{"formula": "Zr4PdAg", "sg": "I422", "xc": "r2SCAN+SOC", "computed E_gap [eV]": 0.00}
{"formula": "CoPtRuTa", "sg": "P2/m, No. 10", "xc": "r2SCAN meta-GGA", "calculated density [g cm⁻³]": 15.99, "average nearest-neighbor distance ⟨d_NN⟩ [angstrom]": 2.655, "average bond length from Ta to its 12 closest atoms [angstrom]": 2.702}
{"formula": "Cd2Te5Zn3", "sg": "I-4m2, No. 119", "xc": "r2SCAN meta-GGA", "remark": "without LO-TO splitting", "maximum zone-center phonon frequency (no LO-TO splitting) [1/cm]": 190}
{"formula": "C2GeSi7", "sg": "R3m", "xc": "r2SCAN meta-GGA", "calculated density [g cm⁻³]": 3.014, "average nearest-neighbor distance ⟨d_NN⟩ [angstrom]": 2.091, "a [angstrom]": 3.543, "c [angstrom]": 44.58, "mean distance between the carbon site and the 4 closest atoms [angstrom]": 2.067}